Computed values

Calculations on the reaction Mo(NMe2)3* + H2 → MoH(NMe2)2* + HNMe2 on methylated amorphous SiO2 (a model of SiOCH), with 2.8 Si-CH3 and 1.4 OH per nm², carrying the product of O-H* + Mo(NMe2)4 → O-Mo(NMe2)3* + HNMe2 (1.45 nm² cell) with optB88-vdW//r2SCAN+rVV10 (remark: not checked against measurements; a structure isn't fully relaxed; one patch of a glass that a learned potential made; the reference surface isn't in its lowest form; the reference surface relaxed to a lower form; the slab may have a lower form) yield a ΔE, separated reactants → adsorbed products of -0.06 eV, a reaction energy between isolated reactants and isolated products of 0.85 eV and a desorption energy of the gaseous by-product of 0.90 eV.

With rev-vdW-DF2//r2SCAN+rVV10, we obtain for the reaction MoO2Cl2 → MoO2Cl* + Cl* at a full inhibitor layer of aniline (bound by aniline → C6H6N* + H*; 1.7 per nm²), less one molecule per cell, on bare a-HfO2 (cell footprint 1.19 nm²) (remark: not checked against measurements; one patch of a glass that a learned potential made; the reference layer relaxed to a lower form) a ΔE, separated reactants → adsorbed products of -2.43 eV.

Calculations on the reaction Ru(tmm)(CO)3 → Ru(tmm)(CO)2* + CO* (Ru(tmm)(CO)3 = tricarbonyl(trimethylenemethane)ruthenium) at a full inhibitor layer of pinacolborane (bound by HBpin → HBpin*; 2.2 per nm²) on bare TiN(100) (1.78 nm² cell) with r2SCAN+rVV10 (remark: not checked against measurements) yield a ΔE, separated reactants → adsorbed products of 0.58 eV.

Calculations on the reaction Ru(tmm)(CO)3 → Ru(CO)3* + tmm* (Ru(tmm)(CO)3 = tricarbonyl(trimethylenemethane)ruthenium) on Ru(0001) surface with a full monolayer of hydrogen adsorbed at fcc sites (cell footprint 1.01 nm²) with RPBE//r2SCAN+rVV10 (remark: not checked against measurements) yield a ΔE, separated reactants → adsorbed products of 2.58 eV.

Calculations on the reaction [C4H9S]* + W(CO)6 → [C4H9S]W(CO)5* + CO at a full inhibitor layer of butanethiol (bound by BuSH → C4H9S* + ½ H2; 6.1 per nm²), less one molecule per cell, on bare W(110) (1.48 nm² cell) with r2SCAN+rVV10 (remark: not checked against measurements; the reference layer relaxed to a lower form) yield a reaction energy between isolated reactants and isolated products of -0.24 eV.

With optB88-vdW//r2SCAN+rVV10, we obtain for the reaction Ru(tmm)(CO)3 → Ru(tmm)(CO)2* + CO (Ru(tmm)(CO)3 = tricarbonyl(trimethylenemethane)ruthenium) at a full inhibitor layer of pyridine (bound by pyridine → C5H4N* + H*; 2.0 per nm²), less one molecule per cell, on amorphous MoO3 with 4.1 OH per nm² (a model of molybdenum's native oxide) (1.46 nm² cell) (remark: not checked against measurements; one patch of a glass that a learned potential made) a ΔE, separated reactants → adsorbed products of 0.25 eV and a reaction energy between isolated reactants and isolated products of 0.58 eV.

With r2SCAN+rVV10, we obtain for the reaction C2H5S2* → C2H5S* + S* at a full inhibitor layer of 1,2-ethanedithiol (bound by ethanedithiol → C2H5S2* + ½ H2; 6.1 per nm²) on bare Cu(111) (1.48 nm² cell) (remark: this method missed its lab check on layers' densities and losses; the products may lie far above their lowest places) a reaction energy to the adsorbed products of 0.80 eV.

With optB88-vdW//r2SCAN+rVV10, we obtain for the reaction hexyne → C6H10* (in which its C bonds to the surface's N; hexyne = 3-hexyne) on distorted bare cubic TaN(100) surface (cell footprint 1.54 nm²) (remark: not checked against measurements; a structure isn't fully relaxed; its electronic state is in doubt; the ideal slab's distortion is peculiar to this cell) a ΔE_rxn (separated reactants → adsorbed products, surface annealed) of -1.88 eV.

Calculations on the reaction MoOF3* + H2 → MoHF3(OH)* on amorphous WO3 with 4.1 OH·nm⁻² representing the native oxide on tungsten, following the surface reaction O-H* + MoOF4 → O-MoOF3* + HF (cell footprint 1.46 nm²) with optB88-vdW//r2SCAN+rVV10 (remark: not checked against measurements; one patch of a glass that a learned potential made; the precursor's own reaction is doubtful) yield a ΔE_rxn (separated reactants → adsorbed products, surface annealed) of 0.96 eV.

Calculations on the reaction Cl* + Si3H8 → H* + SiH(SiH3)2Cl on Cl-terminated Si(100)-(2×1), one Cl per surface dimer atom (cell footprint 1.18 nm²) with ωB97M-V//r2SCAN+rVV10 (remark: not checked against measurements) yield a ΔE, separated reactants → adsorbed products of -0.48 eV, a reaction energy between isolated reactants and isolated products of 0.02 eV and a desorption energy of the gaseous by-product of 0.50 eV.

With HSE06-D3(BJ)//r2SCAN+rVV10, we obtain for the reaction WF5* + H2 → WHF4* + HF on amorphous Si3N4 with 4.3 NH2 and 4.3 NH per nm², carrying the product of N-H* + WF6 → N-WF5* + HF (1.16 nm² cell) (remark: not checked against measurements; its edge-sharing tetrahedra may be unusually reactive; one patch of a glass that a learned potential made; the precursor's own reaction is doubtful; the slab has a lower form) a ΔE, separated reactants → adsorbed products of 0.60 eV, a reaction energy including product desorption, relative to the separated reactants, with the surface annealed of 0.96 eV and a desorption energy of the gaseous by-product of 0.62 eV.

With optB88-vdW//r2SCAN+rVV10, we obtain for the reaction O-H* + RuO4 → O-RuO3(OH)* on hydroxylated hexagonal La2O3(0001), with 10.0 OH per nm² (1.20 nm² cell) (remark: not checked against measurements; the slab has a lower form; the surface has many forms, and lower ones may exist) a ΔE_rxn (separated reactants → adsorbed products, surface annealed) of -0.63 eV.